Simulation summary

When Fe<sub>2</sub>AgIn<sub>3</sub> in P4/mmm is calculated with LDA (VWN), the net magnetic moment μ is 0.64 μ_B/atom.
We ran r²SCAN+rVV10 on Nb<sub>8</sub>Re in I4/mmm and found that its density of states N(E) averaged over approximately E<sub>F</sub> ± 0.2 eV is 1.105 states/eV per atom.
When Fe<sub>6</sub>PtNi in P4/mmm (33% unlike-species pairs, P4/mmm ordering) is calculated with PBEsol+DMFT, the maximum long-time d-shell magnetic moment in the paramagnetic phase is 2.112 μ_B and the highest instantaneous on-site magnetic moment of the d electrons is 2.526 μ_B.
We ran DFT-r2SCAN on fluorite-type PtSn<sub>2</sub> (biaxially strained by +1.5% in the (111) plane) and found that its density of states N(E) averaged over approximately E<sub>F</sub> ± 0.2 eV is 0.327 states/eV per atom, its ⟨v<sub>F</sub>⟩ is 9.117 10⁵ m/s, its E<sub>strain</sub> is 4.245 meV per atom and its average in-plane stress (σ<sub>xx</sub> + σ<sub>yy</sub>)/2 (tensile > 0) is 2.047 GPa.